First-principles data

4H-SiC, vanadium substituting for C, neutral defect with 3 unpaired electrons at the C k site of the 4H polytype, off-site V after relaxation (similar to a vacancy–interstitial pair), isotropic average
functional: HSE06 (partly with r²SCAN force constants) + T-matrix and Boltzmann transport
remark: the same calculation in r2SCAN missed its lab check; leaves out scattering by the defect's spin or reorientation; from a small supercell, whose images affect the defect strongly
lattice thermal conductivity (LTC) with 1 × 10^17 defects/cm^3 at T = 300 K: 469 W/(m K)
phononic thermal conductivity at 300 K with 1 × 10¹⁸ defects per cubic centimeter: 452 W/(m K)
300 K lattice thermal conductivity at a defect density of 1E19 cm-3: 353 W/(m K)
lattice thermal conductivity at 300 K for a defect concentration of 1 × 10²⁰ cm⁻³: 183 W/(m K)